Compound & Symmetry & Theory & Remark & E_f [eV per atom] & experiment \\
\hline
tantalum vanadium carbide TaV3C4 & P-6m2 & DFT (PBE) & - & -0.36 & - \\
ZrGe3O8 & Cm & SevenNet-l3i5 (machine-learned potential) & - & -1.89 & - \\
palladium arsenide PdAs & Cmc2_1 & vdW-DF2 & - & -0.12 & - \\
zinc-blende GaN & F-43m & PBE+D3(BJ) & - & -0.59 & GaN (P63mc): formation enthalpy = -37.7 kcal/mol (standard heat of formation extracted from N2 equilibrium pressure curve, equilibrium N2 pressure) \\
ordered Y3Ga0.5Al0.5N4 & C2/m & RPBE & doubtful: it includes the strain energy of another functional's geometry & -1.36 & - \\
magnesium aluminum gallium oxide Mg3AlGaO6 & R3m & SevenNet-l3i5 (machine-learned potential) & - & -2.46 & - \\
BaC8 & Fddd & RPBE & - & -0.16 & - \\
zirconium titanium tin sulfide Zr2TiSnS8 & C2/c & DFT (PBE) & - & -1.13 & - \\
PbGeO2Te & I4mm & r²SCAN+rVV10 & doubtful: it relaxed to a cell whose proportions differ from the given one's by over 8% & -0.78 & - \\
TlPbCl2Br & Pmma & WC & doubtful: it includes the strain energy of another functional's geometry & -0.97 & - \\
zirconium tungsten silicide ZrWSi & Ima2 & DFT (LDA) & - & -0.46 & - \\
ordered InAs0.75Sb0.25 & Pmm2 & DFT (PBEsol) & - & -0.15 & - \\
AlIn3N4 & Pmm2 & MACE-MPA-0 (machine-learned potential) & doubtful: it includes the strain energy of another functional's geometry & 0.09 & - \\
intermetallic Ru2Co3Ni3 & P-4m2 & DFT (PBE) & doubtful & 0.15 & - \\
Al5GaAs6 & P31m & optB88-vdW & doubtful: it includes the strain energy of another functional's geometry & -0.57 & - \\
ordered In0.625Ga0.375Se0.625S0.375 & Pm & PBE+D3 & - & -0.60 & - \\